Within r²SCAN, tetragonal Cd4 Li1 Rh3 in I4/mmm is found to have a mean Bader basin volume (Li) of 3.5 Å³, a mean Bader basin volume (Rh) of 18.8 Å³ and a mean Bader basin volume (Cd) of 17.7 Å³. Within r2SCAN+rVV10, hexagonal Mo1 Se2 Te2 W1 in P-6m2 is found to have a mean Bader basin volume (W) of 16.2 Å³, a mean Bader basin volume (Mo) of 14.4 Å³, a mean Bader basin volume (Te) of 28.5 Å³ and a mean Bader basin volume (Se) of 25.3 Å³. monoclinic B1 Cd1 F10 Ta1 in P2_1/c was studied in r²SCAN, where its mean Bader basin volume (Cd) equals 13.2 Å³, its mean Bader basin volume (Ta) equals 8.7 Å³, its mean Bader basin volume (B) equals 1.0 Å³ and its mean Bader basin volume (F) equals 14.3 Å³. Within r²SCAN, cubic Ag1 Au1 La1 Mg1 in F-43m is found to have a mean Bader basin volume (La) of 21.6 Å³, a mean Bader basin volume (Mg) of 8.5 Å³, a mean Bader basin volume (Ag) of 29.0 Å³ and a mean Bader basin volume (Au) of 33.8 Å³. Within r²SCAN, CaMgP in I4/mmm is found to have a mean Bader basin volume (Ca) of 14.3 Å³, a mean Bader basin volume (Mg) of 6.9 Å³ and a mean Bader basin volume (P) of 37.7 Å³. Within r²SCAN, tetragonal Fe1 La2 Rh1 Si2 in P-4m2 is found to have a mean Bader basin volume (La) of 25.3 Å³, a mean Bader basin volume (Fe) of 13.5 Å³, a mean Bader basin volume (Rh) of 19.1 Å³ and a mean Bader basin volume (Si) of 21.5 Å³. tetragonal Pt1 Ru2 V1 in P4/mmm was studied in r²SCAN, where its mean Bader basin volume (V) equals 9.0 Å³, its mean Bader basin volume (Ru) equals 14.5 Å³ and its mean Bader basin volume (Pt) equals 17.0 Å³. K2MoI4O14 in C2/c was studied in r²SCAN, where its mean Bader basin volume (K) equals 19.4 Å³, its mean Bader basin volume (Mo) equals 9.3 Å³, its mean Bader basin volume (I) equals 16.5 Å³ and its mean Bader basin volume (O) equals 16.0 Å³. SrAuGa in P-6m2 was studied in r²SCAN, where its mean Bader basin volume (Sr) equals 19.3 Å³, its mean Bader basin volume (Au) equals 32.1 Å³ and its mean Bader basin volume (Ga) equals 23.9 Å³. Within r2SCAN+U, monoclinic Am1 B4 Fe3 O12 in C2 is found to have a mean Bader basin volume (Fe) of 7.6 Å³, a mean Bader basin volume (Am) of 17.2 Å³, a mean Bader basin volume (B) of 1.5 Å³ and a mean Bader basin volume (O) of 13.1 Å³. Within r²SCAN, orthorhombic Hf1 Zn3 Zr1 in Cmcm is found to have a mean Bader basin volume (Hf) of 17.4 Å³, a mean Bader basin volume (Zr) of 15.8 Å³ and a mean Bader basin volume (Zn) of 18.1 Å³. tetragonal Au1 Ge3 Pt4 Sr2 in P-4m2 was studied in r²SCAN, where its mean Bader basin volume (Sr) equals 17.7 Å³, its mean Bader basin volume (Pt) equals 24.0 Å³, its mean Bader basin volume (Au) equals 21.4 Å³ and its mean Bader basin volume (Ge) equals 16.4 Å³. monoclinic Cd1 O3 S1 in P2_1/c was studied in r²SCAN, where its mean Bader basin volume (Cd) equals 14.7 Å³, its mean Bader basin volume (S) equals 11.0 Å³ and its mean Bader basin volume (O) equals 14.6 Å³. rhombohedral Br1 H1 Pa1 Se1 in R3m was studied in r2SCAN+rVV10, where its mean Bader basin volume (Pa) equals 19.3 Å³, its mean Bader basin volume (H) equals 6.5 Å³, its mean Bader basin volume (Se) equals 32.6 Å³ and its mean Bader basin volume (Br) equals 32.4 Å³. trigonal Ga1 Ni4 Sb1 Zr2 in P-3m1 was studied in r²SCAN, where its mean Bader basin volume (Zr) equals 13.7 Å³, its mean Bader basin volume (Ni) equals 14.4 Å³, its mean Bader basin volume (Ga) equals 15.0 Å³ and its mean Bader basin volume (Sb) equals 21.0 Å³. Within r2SCAN+rVV10, monoclinic Ce1 Pb2 Rb3 S6 in C2/m is found to have a mean Bader basin volume (Rb) of 27.9 Å³, a mean Bader basin volume (Pb) of 23.8 Å³, a mean Bader basin volume (Ce) of 18.8 Å³ and a mean Bader basin volume (S) of 32.5 Å³.